Computed values

Crystal & Symmetry & Theory & Unenhanced Sommerfeld coefficient [mJ/(mol K²)] \\
\hline
monoclinic CoIrBi$_6$ & #12 & r2SCAN+rVV10 & 0.88 \\